Cs2CuAuCl6 (I4/mmm), Se replacing Cl (Se_Cl) (next to 1 Au), on 1 of 18 sublattice sites by r2SCAN+D3(BJ) -> energy of substitution 2.07 eV
BaB2GeO6 (R-3), Al replacing Ge (Al_Ge), on 1 of 7 sublattice sites by r2SCAN -> energy of substitution -1.80 eV